Calculated properties

bilayer of α-In2Se3-type In2S3 (fourfold side up) on α-In2Se3-type In2S3 (fourfold side down) in AbBcA BcAaB stacking, stacking sequence read from the bottom up, capital letters denote anions / rev-vdW-DF2 (remark: not checked against measurements) / interlayer shear mode of rigid layers: 16.4 cm-1 / interlayer breathing mode of rigid layers: 24.4 cm-1
bilayer of α-In2Se3-type Ga2Se3 (fourfold side down) in AbBcA BcCaB stacking, stacking sequence read from the bottom up, capital letters denote anions / r2SCAN+rVV10 (remark: rough, as the fitted sliding curve is poor) / interlayer shear mode of rigid layers: 12.9 cm-1
bilayer of α-In2Se3 (fourfold side up) on α-In2Se3 (fourfold side down) in AbBcA CaBbC stacking, stacking sequence read from the bottom up, capital letters denote anions / rev-vdW-DF2 (remark: not checked against measurements) / interlayer shear mode of rigid layers: 11.3 cm-1 / interlayer breathing mode of rigid layers: 22.5 cm-1